Calculated properties

When an In atom (bonded to 6 O at 2.06 to 2.46 Å) in amorphous InGaZnO₄ with a low mass density of 5.53 g cm⁻³ (defect-free, quenched sample 2) is calculated with r²SCAN (remark: such values missed their lab check, which had only other elements; a learned potential made the glass; the sign means little, as η is near 1), the ¹¹⁵In quadrupole coupling C_Q (eQV_zz/h) is 232 MHz and the asymmetry parameter η of the electric field gradient tensor is 0.94.
When an In atom (bonded to 5 O; to 6 O without the defect; 2.26 Å from the defect) at an O vacancy (charge 0; the missing O was bonded to 3 In; nearest metals In at 1.5 Å, In at 2.0 Å, In at 2.3 Å, In at 3.4 Å and In at 3.6 Å) in glassy In₂O₃ is calculated with HSE06 on r²SCAN geometries (remark: such values missed their lab check, which had only other elements; a learned potential made the glass; it may ionize in a larger cell), the ¹¹⁵In quadrupole coupling C_Q (eQV_zz/h) is -184 MHz.